[r2SCAN+rVV10] RuCpEt(CO)2 adsorbed on amorphous SiO2 with 4.1 F per nm², coverage 0.69 per nm², intact (remark: one small patch, and a learned potential made the glass; the surface is metastable, as it has a lower form): closest nonbonded contact between adsorbate H and surface O = 2.60 Å, largest change in Ru-C bond length on adsorption = -0.013 Å